Compound & Symmetry & Theory & Result \\
\hline
NbO4V & I4_1md, No. 109 & HSE06+D3 & calculated smallest direct gap 2.42 eV; theoretical density 5.33 g/cm3 \\
FeMn2O6Ru & R3, No. 146 & r2SCAN+U & theoretical density 5.61 g/cm3; energy relative to competing phases 25 meV per atom \\